First-principles data

[HSE06 on r2SCAN geometries] low-density a-InGaZnO4 (ρ = 5.24 g/cm³), In atom (neighbours O at 2.02, 2.11, 2.11 and 2.19 Å; nearest metal Ga at 3.12 Å; 1.82 Å from the defect) at an O vacancy with one H 4.1 Å away (charge 0; as H on metal; the missing O was bonded to 2 In and 1 Zn; the metals nearest to the vacant site are In at 1.8 Å, In at 1.9 Å, Zn at 2.2 Å, Zn at 2.5 Å and In at 3.5 Å) (remark: not checked against measurements; a learned potential made the glass; this method's Ga and In couplings were 30 to 70% too small in two measured radicals; the isotropic part lacks core polarization; this form is never the stable one in HSE06): isotropic ¹¹⁵In hyperfine coupling = 605 MHz, principal ¹¹⁵In hyperfine value (smallest in size) = 557 MHz, principal ¹¹⁵In hyperfine value (middle in size) = 563 MHz, principal ¹¹⁵In hyperfine value (largest in size) = 696 MHz
[HSE06 on r2SCAN geometries] amorphous In-Ga-Zn-O (In:Ga:Zn = 2:3:1), In atom (neighbours O at 2.10, 2.10, 2.13 and 2.17 Å; nearest metal In at 3.25 Å; 2.25 Å from the defect) with the most spin in its sphere at an O vacancy holding one H (charge 0; as H on metal; the missing O was bonded to 2 In and 2 Ga; nearest metals Ga at 2.0 Å, In at 2.1 Å, Ga at 2.2 Å, In at 2.2 Å and Zn at 3.4 Å) (remark: not checked against measurements; a learned potential made the glass; it may ionize in a larger cell; this method's Ga and In couplings were 30 to 70% too small in two measured radicals; the isotropic part lacks core polarization; this form is never the stable one in HSE06): isotropic ¹¹⁵In hyperfine coupling = 4074 MHz, principal ¹¹⁵In hyperfine value (smallest in size) = 3995 MHz, principal ¹¹⁵In hyperfine value (middle in size) = 4000 MHz, principal ¹¹⁵In hyperfine value (largest in size) = 4226 MHz